{"formula": "P42/nmc-phase HfO₂ with 12.5% Si on the cation sublattice, dopants filling neighbouring cation planes one by one, the planes normal to the c axis of the polar phase", "case": "no external stress, supercell composition Hf₂₈Si₄O₆₄", "xc": "r2SCAN+rVV10", "remark": "the tetragonal cell is distorted, and is tetragonal only on average", "mean net Bader charge of Si [e]": 3.31, "mean net Bader charge of Hf [e]": 2.74, "mean net Bader charge of O [e]": -1.41}
{"formula": "monoclinic (P21/c) HfO2 with Si on 6.25% of the cation sites", "case": "clamped to the polar phase's (111) plane at -2% biaxial strain, in its own lowest orientation, one quasi-random Hf30Si2O64 cell", "xc": "r2SCAN+rVV10", "remark": "the monoclinic phase is strongly distorted", "mean net Bader charge of Si [e]": 3.31, "mean net Bader charge of Hf [e]": 2.73, "mean net Bader charge of O [e]": -1.38}
{"formula": "Ta₇₅Si₂₅ in the amorphous state", "case": "spin-restricted", "xc": "r²SCAN", "remark": "a learned potential made the glass", "mean Si Bader charge [e]": -1.31, "mean Ta Bader charge [e]": 0.44}
{"formula": "tetragonal (P42/nmc) ZrO2 with Si on 9.38% of the cation sites", "case": "stress-free, one quasi-random Zr29Si3O64 cell", "xc": "r2SCAN+rVV10", "mean net Bader charge of Si [e]": 3.31, "mean net Bader charge of Zr [e]": 2.70, "mean net Bader charge of O [e]": -1.38}
{"formula": "silicon-doped HfO₂ in the non-polar orthorhombic Pbcn structure, with Si on 3.12% of cation sites and uncompensated V_O on 1.56% of O sites", "case": "zero pressure, one Hf₃₁SiO₆₃ SQS", "xc": "r2SCAN+rVV10", "mean net Bader charge of Si [e]": 2.00, "mean net Bader charge of Hf [e]": 2.73, "mean net Bader charge of O [e]": -1.38}